Computed values

a learned potential, quasi-harmonic to first order, on a structure that the potential relaxed and DFT didn't gives LiN4Ti3 (space group Cmmm, no. 65) an axial thermal expansivity (1/c)(dc/dT) at 300 K from an ML potential of 8.7 ppm/°C. a learned potential, quasi-harmonic to first order, on a structure that the potential relaxed and DFT didn't gives BiNaNiO4 (space group Pmc2_1, no. 26) an axial thermal expansivity (1/c)(dc/dT) at 300 K from an ML potential of 15.3 ppm/°C. a learned potential, quasi-harmonic to first order, on a structure that the potential relaxed and DFT didn't predicts that Co2LuMn (space group Fm-3m, no. 225) has an axial thermal expansivity (1/c)(dc/dT) at 300 K from an ML potential of 15.4 ppm/°C. a learned potential, quasi-harmonic to first order, on a structure that the potential relaxed and DFT didn't gives La8CN6 (space group Fm-3m) an axial thermal expansivity (1/c)(dc/dT) at 300 K from an ML potential of 11.5 ppm/°C. a learned potential, quasi-harmonic to first order, on a structure that the potential relaxed and DFT didn't gives MgNi2Sn (space group Fm-3m) an axial thermal expansivity (1/c)(dc/dT) at 300 K from an ML potential of 16.2 ppm/°C. a learned potential, quasi-harmonic to first order, on a structure that the potential relaxed and DFT didn't predicts that Cs2SrPdF6 (space group Fm-3m) has an axial thermal expansivity (1/c)(dc/dT) at 300 K from an ML potential of 12.4 ppm/°C. a learned potential, quasi-harmonic to first order, on a structure that the potential relaxed and DFT didn't predicts that CoReY (space group Imma, no. 74) has an axial thermal expansivity (1/c)(dc/dT) at 300 K from an ML potential of 5.7 ppm/°C. a learned potential, quasi-harmonic to first order, on a structure that the potential relaxed and DFT didn't predicts that Ir2Si3Te3 (space group R-3, no. 148) has an axial thermal expansivity (1/c)(dc/dT) at 300 K from an ML potential of 6.6 ppm/°C. a learned potential, quasi-harmonic to first order, on a structure that the potential relaxed and DFT didn't gives O6PtSbY (space group P312, no. 149) an axial thermal expansivity (1/c)(dc/dT) at 300 K from an ML potential of 5.3 ppm/°C. a learned potential, quasi-harmonic to first order, on a structure that the potential relaxed and DFT didn't predicts that GaS4Sc2 (space group R-3m, no. 166) has an axial thermal expansivity (1/c)(dc/dT) at 300 K from an ML potential of 5.6 ppm/°C. a learned potential, quasi-harmonic to first order, on a structure that the potential relaxed and DFT didn't gives rock-salt CTi an axial thermal expansivity (1/c)(dc/dT) at 300 K from an ML potential of 5.4 ppm/°C. Experimentally, it has a linear thermal expansion coefficient of 7.4 10⁻⁶/K (mean value). a learned potential, quasi-harmonic to first order, on a structure that the potential relaxed and DFT didn't gives AsMnO6Y (space group P312, no. 149) an axial thermal expansivity (1/c)(dc/dT) at 300 K from an ML potential of 3.9 ppm/°C. a learned potential, quasi-harmonic to first order, on a structure that the potential relaxed and DFT didn't gives LaPd3 (space group Pm-3m, no. 221) an axial thermal expansivity (1/c)(dc/dT) at 300 K from an ML potential of 13.1 ppm/°C. a learned potential, quasi-harmonic to first order, on a structure that the potential relaxed and DFT didn't gives Ba2SrCr2MoO9 (space group P63/mmc) an axial thermal expansivity (1/c)(dc/dT) at 300 K from an ML potential of 8.6 ppm/°C. a learned potential, quasi-harmonic to first order, on a structure that the potential relaxed and DFT didn't gives Ga3GeMg3Ni8Zr (space group Pm-3m, no. 221) an axial thermal expansivity (1/c)(dc/dT) at 300 K from an ML potential of 15.7 ppm/°C. a learned potential, quasi-harmonic to first order, on a structure that the potential relaxed and DFT didn't predicts that La4Mo6O19 (space group I23) has an axial thermal expansivity (1/c)(dc/dT) at 300 K from an ML potential of 9.0 ppm/°C. a learned potential, quasi-harmonic to first order, on a structure that the potential relaxed and DFT didn't predicts that CCoY (space group P4_2/mmc, no. 131) has an axial thermal expansivity (1/c)(dc/dT) at 300 K from an ML potential of 10.9 ppm/°C. a learned potential, quasi-harmonic to first order, on a structure that the potential relaxed and DFT didn't gives BMo2O12P3 (space group P6_3/m, no. 176) an axial thermal expansivity (1/c)(dc/dT) at 300 K from an ML potential of 3.4 ppm/°C. a learned potential, quasi-harmonic to first order, on a structure that the potential relaxed and DFT didn't gives TiNi (space group Fd-3m) an axial thermal expansivity (1/c)(dc/dT) at 300 K from an ML potential of 9.7 ppm/°C. In the lab, TiNi (phase not stated) shows a linear thermal expansion coefficient of 6.6 10⁻⁶/K (martensite phase). a learned potential, quasi-harmonic to first order, on a structure that the potential relaxed and DFT didn't gives In3S6Sc (space group P-31c, no. 163) an axial thermal expansivity (1/c)(dc/dT) at 300 K from an ML potential of 1.8 ppm/°C. a learned potential, quasi-harmonic to first order, on a structure that the potential relaxed and DFT didn't predicts that SrHfO3 (space group Pnma) has an axial thermal expansivity (1/c)(dc/dT) at 300 K from an ML potential of 11.0 ppm/°C. Experimentally, SrHfO3 (Pnma) has a linear thermal expansion coefficient of 11.3 10⁻⁶/K (perovskite, polycrystal, 300 to 1200 K).